formula & symmetry & system & theory & remark & result \\
\hline
one Ru atom filling a single Si vacancy 2.5 Å beneath the Ni/Si-terminated (111) facet of NiSi & - & axis convention b < a < c, Ru relaxes away from the substitutional site & rev-vdW-DF2 & a whole plane shifted sideways, so it may depend on the slab's size & height of the ruthenium atom over the uppermost atoms of the pristine surface -1.54 Å; deviation of the ruthenium atom from the regular lattice position 1.19 Å; Ru–Si nearest-neighbour distance 2.37 Å; Ru–Ni nearest-neighbour distance 2.42 Å; Bader charge of the ruthenium atom -0.53 e; maximal displacement magnitude among host atoms 0.84 Å \\
alpha-quartz SiO$_{2}$ & No. 154 & Si-site Al & r2SCAN with HSE06 band edges & a further charge may be stable; this method missed its lab check & most positive thermodynamically stable charge state 0.00 e; lowest charge state that is stable -1 e \\
the gas-phase dissociative ionization e⁻ + ScCl3(C2H4) → ScCl3⁺ + C2H4 + 2 e⁻ & - & - & B2GP-PLYP-D3(BJ)//ωB97X-D3(BJ) & not checked against measurements & reaction threshold energy from thermochemistry at 0 K 11.83 eV \\
amorphous indium gallium zinc oxide with an atomic ratio of In:Ga:Zn = 4:1:1 & - & O atom (of a hydroxyl; neighbours In at 2.19 Å (which has 6 O), In at 2.20 Å (6 O); H at 0.983 Å; 0.98 Å from the defect) at interstitial H (charge +1; as a hydroxyl; nearest metals In at 2.4 Å, In at 2.8 Å, In at 2.8 Å, In at 2.9 Å and Ga at 3.0 Å), spectrum broadened by 1 eV, photon energies calibrated using the experimental ZnO peak & r2SCAN with a full core hole & not checked against measurements; a learned potential made the glass & O K-edge σ$_{abs}$ at peak 1 of 3 0.72 Mb; σ$_{abs}$ at O K-edge peak 2 of 3 0.80 Mb; peak absorption cross section σ$_{peak}$ at the oxygen K edge (3rd peak out of 3) 1.31 Mb \\
Sc$_{4}$C$_{3}$ & No. 220 & - & rev-vdW-DF2 & - & closest C–C separation 3.354 Å; minimum C-Sc distance 2.250 Å; closest Sc–Sc separation 2.950 Å \\
polar orthorhombic (Pca2_1) ZrO$_{2}$, La on 12.5% of cation sites, Ge on 6.25% of cation sites, compensating O vacancies on 3.12% of O sites & - & no applied stress, one quasirandom Zr$_{26}$La$_{4}$Ge$_{2}$O$_{62}$ supercell, lowest-energy route found for polarity inversion of 32 f.u., path unconstrained & r2SCAN+rVV10 & not checked against measurements; the polar phase is strongly distorted; a more distorted form of the stress-free polar phase is lower & barrier height for polarization switching 86.3 meV per formula unit \\
aqueous cleavage of the Si-O bond of Si(OSi(OH)3)2(OH)-OSi(OH)3 (a cluster model of SiO2) by HF with H3O⁺ & - & explicit solvation by 3 extra waters, 1 molar etchant in preassociated form, associative channel & r2SCAN-D4/SMD//B3LYP-D4 & this method missed its lab check & ΔG of the reactant complex vs. separated reactants (25 °C) 16.6 kJ/mol; free energy of TS1 (Si–F formation with H transfer) relative to the isolated reactants at 25 °C 59.8 kJ/mol; free energy of the adduct intermediate relative to the isolated reactants at 25 °C 47.4 kJ/mol; ΔG$_{TS2}$ (Si-O breaking + H transfer, T = 25 °C, relative to the free reactants) 52.7 kJ/mol; Gibbs free energy of the product complex relative to the separated reactants at 25 °C 9.8 kJ/mol \\
reaction Ni(CH2CHCH2)(Cp)* → Ni(CH2CHCH)(Cp)* + H* on Al/Ni-terminated NiAl(110) & - & - & optB88-vdW//rev-vdW-DF2 & the same calculation in rev-vdW-DF2 missed its lab check & intrinsic activation energy of the surface step, from the adsorbed reactant 1.06 eV; apparent activation energy relative to the gas-phase reactant 0.37 eV \\
MoO(OH)/Mo$_{5}$Si$_{3}$(110) (Si-terminated) & - & - & RPBE//rev-vdW-DF2 & the same calculation in rev-vdW-DF2 missed its lab check & formation energy referenced to solid Mo and gas-phase H$_{2}$O and H$_{2}$ -0.47 eV \\
amorphous indium gallium zinc oxide with an atomic ratio of In:Ga:Zn = 10:1:1 & - & In atom (bonded to 5 O at 2.07 to 2.28 Å), no defects, quench #2 & r2SCAN with semicore states & such values missed their lab check, which had only other elements; a learned potential made the glass & ¹¹⁵In nuclear quadrupole coupling constant (C_Q) 149 MHz \\
layer-ordered wurtzite AlN with Sc on 16.7% of cation sites, all in every second (0001) cation layer & - & unstrained single-domain Al$_{40}$Sc$_{8}$N$_{48}$ supercell & r2SCAN+rVV10 & - & e33 1.82 C m⁻²; e31 -0.64 C m⁻²; e15 -0.30 C m⁻²; effective piezoelectric stress coefficient e$_{31}$,f of a clamped film -1.39 C m⁻² \\
phosphosilicate glass (PSG) with P:Si = 1:8 (Si$_{32}$P$_{4}$O$_{74}$ model) & - & reaction P-O + NH3 → P-NH2 + H-O of one molecule with one P-O bond, at one 1.58 Å bond picked for a low product, with the attacked P bonded to 4 O, and the leaving O to 1 P and 1 Si at an angle of 147° to the bond, at the transition state & r2SCAN+rVV10 & the glass is a bond-switching model; the highest of 2 saddles; the H passes by way of another atom; a higher saddle may lie on the way & partial charge of the attacked phosphorus from Bader analysis 3.69 e; net Bader charge on the departing O -1.60 e; AIM charge on the nitrogen atom from the reactant molecule -1.45 e; partial charge (Bader) on the transferred H 0.57 e \\
dissociation of adsorbed C$_{2}$H$_{5}$ into adsorbed CH$_{3}$ and CH$_{2}$ on the Si-terminated NbSi$_{2}$(10-12) surface & - & - & harmonic transition-state theory on RPBE//rev-vdW-DF2 & the surface itself rearranges & log10 of the forward rate constant in s⁻¹ at 200 °C -7.2; log10 of the forward rate constant in s⁻¹ at 300 °C -3.6; log10 of the forward rate constant in s⁻¹ at 400 °C -1.1; lg(k$_{rev}$/s⁻¹) at 300 °C, site-normalised, unit coverages -3.9 \\
a free-standing (001) film of 8 cation layers cut from polar orthorhombic (Pca21) HfO2 & - & polar axis c, 1×2 cell, with 1 × (O²⁻ added on the positive face and O²⁻ taken off on the negative face) per 52 Å² cell & r2SCAN+rVV10 & not checked against measurements & expansion (+) or contraction (−) of the 7–8 cation layer spacing relative to bulk (numbering starts at the face the polarization points toward) -1.5 % \\
missing O atom with H added, near the boundary of amorphous Al$_{2}$O$_{3}$ on amorphous InGa$_{3}$Zn$_{2}$O$_{8}$ & - & in the amorphous Al$_{2}$O$_{3}$, 5.2 Å away from interface 1 & r²SCAN & one site in one model; a lower structure may be missing; the passivant doesn't stay bonded at the defect; not checked against measurements & binding energy E$_{b}$ referenced to an isolated H atom, positive for a bound state, with the defect charge unchanged at +2 1.48 eV; hydrogen binding energy (positive when bound, relative to the free atom) for E$_{F}$ at the top of the valence band of amorphous InGa$_{3}$Zn$_{2}$O$_{8}$ 4.51 eV; dissociation energy for release of a free H atom, E$_{F}$ at midgap of a-InGa$_{3}$Zn$_{2}$O$_{8}$ 3.66 eV \\
perovskite-type SrTiO$_{3}$ incorporating 1 Al on the Ti sublattice and 1 H in the interstices per 8 formula units & - & lowest in energy of the arrangements tried, cell shape and volume relaxed, space group P1 & HSE06 on r2SCAN+rVV10 geometries & not checked against measurements & theoretical energy gap 3.31 eV \\
initially bare Ru(0001), then modified (added Cl: 5.3 per nm²) & - & recoil ejection of Cl from the surface, kick along the outward normal to the Cl atom, which has 3 Cl-Ru bonds to the surface and is outermost, 0.76 nm² cell at 0 K & r2SCAN molecular dynamics & this method missed its lab check on differences between elements' cohesive energies; from the kinematics of one elastic head-on hit from behind, so not a sputtering threshold & kinematic minimum of the He ion energy for producing the threshold recoil 10.9 eV; kinematic minimum of the Ne ion energy for producing the threshold recoil 4.28 eV; kinematic minimum of the Ar ion energy for producing the threshold recoil 3.97 eV; kinematic minimum of the Kr ion energy for producing the threshold recoil 4.74 eV; kinematic minimum of the Xe ion energy for producing the threshold recoil 5.91 eV; threshold electron energy for knock-on ejection 60.4 keV \\
elementary step PF$_{2}$* → PF* + F* on Si-terminated MoSi$_{2}$(10-11) (hexagonal phase) & - & - & RPBE//rev-vdW-DF2 & the surface itself rearranges & intrinsic activation energy of the surface step, from the adsorbed reactant 0.73 eV \\
zincite (ZnO) & - & O-site As, charge 0, spin 1/2, about Cs symmetry, nucleus: Zn with 3 O at 1.96 to 1.98 Å and 1 As at 2.35 Å, 2.35 Å from the atom with the most spin & HSE & the isotropic part lacks core polarization & isotropic part of the zinc-67 hyperfine coupling 7.16 MHz; axial component (A∥ − A$_{iso}$)/2 of the ⁶⁷Zn hyperfine tensor 4.50 MHz \\
aqueous etch step in which water breaks the Si-O bond of the Hf-silicate cluster Si(OH)$_{3}$-OHf(OH)$_{3}$ with the aid of H$_{3}$PO$_{4}$ & - & 3 additional explicit H₂O, etchant at 1 mol L⁻¹, associative reaction path & r2SCAN-D4/SMD//B3LYP-D4 & this method missed its lab check; in ωB97M-V/SMD it lies below a neighboring minimum, so is no barrier from that side; includes the metal's uptake of water; the metal may hold too few waters; forms with a further bridge, which can be much lower, were left out & G$_{rel}$ of the 3rd TS (Si-O bond-breaking step, T = 25 °C, zero at isolated reactants) -2.6 kJ/mol \\
an isolated pair of neutral Ba and Pt atoms & - & lowest electronic state found, relative to the separate atoms & scalar-relativistic Hartree-Fock & not checked against measurements; lacks spin-orbit coupling, which matters here & interatomic potential energy U(r) at r = 1.2 Å 138.5 eV; interatomic potential energy U(r) at r = 1.3 Å 87.84 eV; interatomic potential energy U(r) at r = 1.4 Å 55.73 eV; interatomic potential energy U(r) at r = 1.5 Å 35.14 eV; interatomic potential energy U(r) at r = 1.6 Å 21.86 eV; interatomic potential energy U(r) at r = 1.8 Å 7.715 eV \\
half-Heusler MgPtSb & - & - & r2SCAN with spin–orbit coupling & not checked against measurements & dimensionless electron–phonon coupling λ$_{el}$-ph 0.366; transport EPC constant λ$_{tr}$ 0.361; ω$_{log}$ 12.4 meV \\
Si & No. 227 & under uniaxial tension along [221], all other stress components relaxed & r²SCAN & - & volumetric strain at a tensile strain of 15% 9.3 %; volumetric strain at a tensile strain of 17.5% 10.5 %; volumetric strain at a tensile strain of 20% 11.7 %; volumetric strain at a tensile strain of 22.5% 12.3 %; volumetric strain at a tensile strain of 25% 13.4 %; volumetric strain at a tensile strain of 27.5% 19.0 % \\
bare CoSi2(111), ending in a Si-Co-Si trilayer & - & N atom (in C6H18N3Si; bonded to 2 C and Si) of reacted SiH(NMe2)3 (split into C6H18N3Si (on Co and Si) and H (on Co)), coverage 0.91 per nm² & r2SCAN ΔSCF on r2SCAN+rVV10 geometries & not checked against measurements; other products may be lower & initial-state part of the N 1s shift (relative to N bonded to 2 C and Si in gaseous SiH(NMe2)3, after adding the adsorbate-free surface's work function) 2.29 eV \\
N on O's site in amorphous In-Zn oxide (In:Zn = 1:3) & - & at an O site originally bonded to Zn at 1.99 Å, Zn at 2.02 Å, In at 2.13 Å, In at 2.30 Å, Fermi level at the conduction band minimum, against ½N2 and ½O2 & HISS & a learned potential made the glass; not checked against measurements, and a related check on crystals missed; a single hole may be bound too weakly; one site in one model & defect formation energy, q = 0 5.01 eV \\
amorphous HfO$_{2}$ on an amorphous In$_{3}$GaZn$_{2}$O$_{8}$ substrate & - & Zn atom (bonded to 3 O at 1.98 to 2.13 Å and 1 Ga at 2.48 Å; 3.0 Å from the defect's centre; 1.3 Å into the amorphous In3GaZn2O8 from the interface) at an O vacancy with added H (charge +1; 0.4 Å into the amorphous HfO2 from the interface) in a stack & r2SCAN ΔSCF on HSE06 geometries & atoms' shifts narrowly missed their lab check; one small model of the interface; atoms move off their sites; the passivant doesn't stay bonded at the defect & ΔE$_{B}$(Zn 2p) referenced to the average line position inside the a-In$_{3}$GaZn$_{2}$O$_{8}$ layer without the defect 0.18 eV \\
amorphous InGaZnO$_{4}$ cooled from the melt at 3 K/ps & - & O atom (neighbours Ga at 1.83 Å (which has 4 O), Ga at 1.87 Å (5 O), In at 2.22 Å (5 O); 3.32 Å from the defect) at an O vacancy (charge 0; the missing O was bonded to 2 In and 1 Zn; nearest metals In at 1.8 Å, In at 1.9 Å, Zn at 2.0 Å, Ga at 3.0 Å and Zn at 3.4 Å) & r²SCAN & not checked against measurements; a learned potential made the glass; with the core hole its sign may differ & O 1s XPS binding energy shift (initial-state approximation) referenced to the mean of all O sites in the defect-free film -0.58 eV; ΔE$_{B}$(O 1s, initial state) with respect to the same site in the defect-free cell -0.51 eV \\
surface reaction Al(CH$_{3}$)(ads) + H(ads) → Al(ads) + CH$_{4}$(ads) on Cu(111) & - & - & rev-vdW-DF2 & - & Al-C separation at the saddle point for the dissociating bond 2.15 Å; d(C–H) at the transition state for the incipient bond 1.55 Å; magnitude of the imaginary vibrational wavenumber at the saddle point, slab kept rigid 1257 cm-1; net charge on the adsorbate at the saddle point (Bader partitioning) 0.85 e; zero-point energy contribution to the forward activation barrier -0.05 eV \\
amorphous In-Ga-Zn oxide (In:Ga:Zn = 4:2:3) & - & O atom (bonded to 3 In; 3.10 Å from the defect) at interstitial H (charge -1; as H on metal; nearest metals In at 1.9 Å, In at 2.1 Å, In at 3.0 Å, Zn at 3.3 Å and Ga at 3.6 Å) & HSE06 on r2SCAN geometries & such values missed their lab check; a learned potential made the glass; usually not the lowest form at this charge & electric quadrupole coupling constant C_Q of the O-17 nucleus 5.37 MHz \\
interstitial H near SiO$_{2}$ on the (0001) and (000-1) faces of 4H-SiC & - & 1.2 Å into the amorphous SiO2 from interface 1, the Si face, (0001), of 4H-SiC against SiO2, bonded to 1 C at charge +2, bonded to 1 Si at charge -1 & HSE & one site in one model; shallow levels aren't counted; includes a wider rearrangement of the stack & stable charge state at the VBM of 4H-SiC 1 e; stable charge state at the CBM of 4H-SiC -1 e \\
gaseous ZnHF⁺ & - & doublet, cation of: fluorohydridozinc & ωB97X-D3(BJ) & - & distance between the zinc and hydrogen atoms 1.998 Å; distance between the zinc and fluorine atoms 1.716 Å; F-Zn-H bond angle 179 ° \\
amorphous Al$_{2}$O$_{3}$ surface bearing 7.2 OH groups per nm² & - & reaction O-H* + Ru(EtCp)(NC4H4) → O-Ru(EtCp)* + pyrrole (Ru(EtCp)(NC4H4) = (ethylcyclopentadienyl)(pyrrolyl)ruthenium), 1.11 nm² periodic slab model & r2SCAN+rVV10 & this method missed its lab check on barriers; a lower path may exist; one patch of a glass that a learned potential made; the slab has a lower form & activation barrier relative to the adsorbed state 1.81 eV; E$_{TS}$ − E(separated reactants) -0.16 eV \\